Computed values

Formula, Space group, Method, Result
BaCa11, P6/mmm, r2SCAN, net magnetic moment μ 0.00 μ_B/atom
Sc7Al, Fm-3m, r2SCAN, calculated energy band gap 0.00 eV
HfPdSn, P6_3mc, r2SCAN, density of states at the Fermi level with spin-orbit coupling 0.19 per eV per atom
Sr4CoHfO8, Cmmm, r2SCAN+U, ΔE to next VB (same spin) 0.00 eV
Y6Mg23Ga, Fm-3m, r2SCAN, density of states at the Fermi level 0.48 per eV per atom
Y2In3Sn, Pmm2, r2SCAN, bulk modulus K 62 GPa
BaRh2O6, P-31m, r2SCAN, V_zz at the Ba nucleus -2.26 ×10²¹ V/m²; asymmetry parameter η of the Ba EFG tensor 0.00; size of the Ba NMR quadrupolar coupling C_Q 12.9 MHz; frequency of the uppermost Ba NQR line 6.44 MHz; V_zz at the Rh nucleus -14.8 ×10²¹ V/m²; asymmetry parameter η of the Rh EFG tensor 0.00
Zn2MnWO6, P2_1/c, r2SCAN+U, O 2p electron count per atom (filled states) 5.1; band center ε_2p − E_VBM of occupied O states -3.97 eV
CaAu6Zn2, P6/mmm, r2SCAN, maximum ρλ over the transport axes 13.7 ×10⁻¹⁶ Ω m²
C2H4AgN3S2, P2_1/c, r2SCAN+rVV10 shifted to the HSE06 gap, index of refraction at 589 nm for light polarized 34° from the c-axis 1.95; index of refraction at 55° to the a-axis for a wavelength of 589 nm 2.07; refractive index n_b at 589 nm 2.10
Mg3Ga2Br8, C2/m, r2SCAN+rVV10, average Bader volume of Mg 5.9 Å3; average Bader volume of Ga 25.7 Å3; average Bader volume of Br 37.7 Å3
Cs2RbAlSb2, Ibam, r2SCAN+SOC, VB spin splitting 0.00 meV; valence-band linear Rashba/Dresselhaus spin-splitting coefficient 0.00 eV Å; spin-splitting energy ΔE (CB) 0.00 meV; coefficient α of the linear-in-k spin splitting in the conduction band 0.00 eV Å
CoNb2Se4S2, C2/m, r2SCAN+rVV10, net magnetic moment μ 0.00 μ_B/atom
Y6RuBr10, P-1, r2SCAN+rVV10, m* of holes at 8° from the c-axis 4.3 m_0; hole effective mass m_h* at 16° to the [1−10] axis 7.9 m_0
Co2MnS4, Imma, r2SCAN, average Bader charge of Co 0.84 e; average Bader charge of Mn 1.32 e; average Bader charge of S -0.75 e
Ir2Ga13, P-1, r2SCAN, formation enthalpy -0.14 eV per atom